{"formula": "rock salt MgO", "case": "Hg dopant on a Mg site, lowest-energy structure taken separately for each charge", "xc": "r²SCAN", "remark": "the supercell may bias an open shell's anisotropy; not checked against measurements", "minimum dE_f/dε over defect orientations for biaxial tensile strain in the (001) plane, q = +1, E_F at the VBM [meV/%]": -194, "maximum dE_f/dε over defect orientations for biaxial tensile strain in the (001) plane, q = +1, E_F at the VBM [meV/%]": -100, "rate of change of the formation energy with uniaxial-stress tensile strain along [110], q = +1, Fermi energy at the valence band edge, lowest value over orientations [meV/%]": -92, "formation energy change per unit tensile strain under [110] uniaxial stress, highest value over orientations, q = +1, E_F at the valence band maximum [meV/%]": -47}
{"formula": "zinc blende GaP", "sg": "F-43m", "case": "Mg dopant on a Ga site, charge state -1, free-carrier scattering neglected, defect concentration 1 × 10²⁰ cm⁻³", "xc": "PBEsol (partly with r2SCAN force constants) + T-matrix and Boltzmann transport", "remark": "the same calculation in r2SCAN missed its lab check on dopants that give free carriers; the defect's scattering is probably a little low", "loss of lattice thermal conductivity (LTC) at 300 K [%]": 46, "1/κ_defective − 1/κ_pristine at 300 K [m K/kW]": 8.7}